DFT results

With HSE06 + SOC, we obtain for hole transport in SrTeO<sub>3</sub>·H<sub>2</sub>O [P2<sub>1</sub>/c, monoclinic] (remark: The holes are so heavy that they may hop rather than move in bands, which the calculation assumes) a 300 K Seebeck coefficient when doped to 1e+18 carriers per cubic centimeter of 677 μV K⁻¹, a 300 K Seebeck coefficient when doped to 1e+19 carriers per cubic centimeter of 479 μV K⁻¹, a 300 K Seebeck coefficient when doped to 1e+20 carriers per cubic centimeter of 285 μV K⁻¹ and a 300 K Seebeck coefficient when doped to 1e+21 carriers per cubic centimeter of 108 μV K⁻¹.
With r2SCAN+U+rVV10, we obtain for Mn1 O4 Pd1 [C2/m, monoclinic] an average phonon frequency of the Mn atoms of 326 cm⁻¹, an average phonon frequency of the Pd atoms of 268 cm⁻¹ and an average phonon frequency of the O atoms of 497 cm⁻¹.
Calculations on hole transport in MgSeO<sub>3</sub>·2H<sub>2</sub>O [P2<sub>1</sub>/c, monoclinic] with r2SCAN + SOC (remark: The holes are so heavy that they may hop rather than move in bands, which the calculation assumes) yield a 300 K Seebeck coefficient when doped to 1e+18 carriers per cubic centimeter of 709 μV K⁻¹, a 300 K Seebeck coefficient when doped to 1e+19 carriers per cubic centimeter of 510 μV K⁻¹, a 300 K Seebeck coefficient when doped to 1e+20 carriers per cubic centimeter of 315 μV K⁻¹ and a 300 K Seebeck coefficient when doped to 1e+21 carriers per cubic centimeter of 139 μV K⁻¹.
Calculations on Cu2 F2 O4 Sr3 [I4/mmm, tetragonal] with r2SCAN and HSE06 yield an optical permittivity ε<sub>opt</sub> of 3.81, an ionic contribution to the dielectric constant of 19.2, a RI of 1.95, a birefringence Δn of 0.310, a reflectance in the transparent region below the gap of 0.104 and an optical polarizability of 17.5 Å³ per formula unit.
With r2SCAN + SOC, we obtain for electron carriers in bismuth oxysulfide [I4/mmm, tetragonal] (remark: The undoped crystal's own electrons and holes change the coefficient by 10 μV/K or more up to 10¹⁸ per cm³ at 900 K, and the second set's often at heavier doping and lower temperature too. Those values hang on the gap, and on giving electrons and holes the same relaxation time. r2SCAN usually makes a gap too narrow. HSE06 gives these bands a gap of 1.27 eV) a 900 K Seebeck coefficient when doped to 1e+18 carriers per cubic centimeter of -376 μV K⁻¹, a 900 K Seebeck coefficient when doped to 1e+19 carriers per cubic centimeter of -281 μV K⁻¹ and a 900 K Seebeck coefficient when doped to 1e+20 carriers per cubic centimeter of -139 μV K⁻¹.
With r2SCAN+rVV10, we obtain for P5 Sb1 [Cm, monoclinic] (at T = 600 K) a median v<sub>g</sub> (heat carriers, lowest-κ direction) of 0.78 km s⁻¹ and a median lifetime of heat-carrying phonons along the direction of lowest thermal conductivity of 3.6 ps.
With r2SCAN and HSE06, we obtain for Ba7 Nb3 O15 [P1, triclinic] (remark: signs depend on the cell's orientation) a piezoelectric tensor component e<sub>11</sub> of 0.15 C/m2, a piezoelectric tensor component e<sub>12</sub> of -0.04 C/m2, a piezoelectric tensor component e<sub>13</sub> of 0.02 C/m2, a piezoelectric tensor component e<sub>14</sub> of 0.02 C/m2, a piezoelectric tensor component e<sub>15</sub> of 0.03 C/m2 and a piezoelectric tensor component e<sub>16</sub> of -0.01 C/m2.
With r2SCAN + SOC, we obtain for As1 S1 Se1 [P2<sub>1</sub>, monoclinic] (remark: The undoped crystal's own electrons and holes change the coefficient by 10 μV/K or more up to 10¹⁸ per cm³ at 900 K, and the second set's often at heavier doping and lower temperature too. Those values hang on the gap, and on giving electrons and holes the same relaxation time. r2SCAN usually makes a gap too narrow. HSE06 gives these bands a gap of 1.90 eV) a σ/τ at zero doping and T = 900 K of 0.0027 ×10¹⁸ per Ω m s.
With r2SCAN+rVV10 and r2SCAN, we obtain for strontium iodide [Pnma, orthorhombic] a mean energy of the longitudinal polar phonons of 18 meV.
Calculations on Cr1 Mn1 O6 Y2 [P2<sub>1</sub>/c, monoclinic] with r2SCAN+U and HSE06 yield a ν of the strongest IR band of 457 cm⁻¹, a band strength A of the most intense IR absorption of 1419 km/mol, a total IR intensity of 8991 km/mol and a wavenumber of the highest-lying longitudinal polar phonon of 712 cm⁻¹.
With r2SCAN + SOC, we obtain for electron carriers in H4 Na2 O7 Te2 [P-1, triclinic] a 900 K Seebeck coefficient when doped to 1e+18 carriers per cubic centimeter of -762 μV K⁻¹, a 900 K Seebeck coefficient when doped to 1e+19 carriers per cubic centimeter of -564 μV K⁻¹, a 900 K Seebeck coefficient when doped to 1e+20 carriers per cubic centimeter of -366 μV K⁻¹ and a 900 K Seebeck coefficient when doped to 1e+21 carriers per cubic centimeter of -168 μV K⁻¹.
Calculations on Mn1 O8 Se2 Sr1 [R-3, rhombohedral] (at T = 300 K) with r2SCAN+U yield a κ<sub>L</sub> of 1.0 W m⁻¹ K⁻¹, a lattice thermal conductivity κ<sub>l</sub> in the absence of isotopic disorder of 1.0 W m⁻¹ K⁻¹, a lattice thermal conductivity κ<sub>L</sub> for 100 nm grains of 0.99 W m⁻¹ K⁻¹, a lattice thermal diffusivity α<sub>L</sub> of 0.44 mm²/s, an isochoric heat capacity per unit volume of 2.35 MJ/(m³ K) and a heat-capacity-weighted mean anharmonic linewidth relative to frequency (%) of 8.0.